First-principles data

W5Mn3 (space group P4/mmm) / vdW-DF-C09 (remark: doubtful: it includes the strain energy of another functional's geometry) / ΔH_f 0.2 eV/atom
LaMn2GeSi (space group I4mm, tetragonal), (001) in-plane biaxial strain of +0.5% / GGA-PBEsol / lattice strain perpendicular to the (001) planes -0.538 %
Fe3Rh2 (space group P4/mmm, tetragonal) / MACE-MPA-0 (machine-learned potential) / polycrystalline shear modulus in the Voigt-Reuss-Hill approximation 73.83 GPa / polycrystalline Young's modulus (Hill) 197.1 GPa / c11 253.3 GPa / c12 154.7 GPa / c13 182.2 GPa / c33 249.6 GPa
ordered Sn1.5Si1.5C4 (space group R3m, rhombohedral), at a pressure of 1.5 GPa / PET-MAD-S 1.6 (machine-learned potential) / volume 12 Å³ per atom
LuYMg6 (space group P4/mmm, tetragonal), at the lattice parameters of LuYIn6 / r²SCAN (remark: doubtful) / electronic density of states near the Fermi level (within about 0.2 eV) 0.785 states/eV per atom
SrCuSn (space group P63/mmc) / PET-OMat-S (machine-learned potential) / volume 27 Å³ per atom
Co2AuAl4 (space group Imm2, orthorhombic) / GGA-PBEsol / ΔH_f -0.3 eV/atom
Ge3Si4C3 (space group Cm, monoclinic), at a pressure of 8 GPa / r²SCAN (remark: doubtful: the cell's symmetry or starting geometry may have kept it from a lower structure) / cell parameter a 18.76 angstrom / lattice parameter b 3.134 angstrom / cell length c 4.662 angstrom / volumetric mass density 4.578 g/cm3 / mean NN distance 1.983 angstrom / minimum first-shell distance around Ge 1.952 angstrom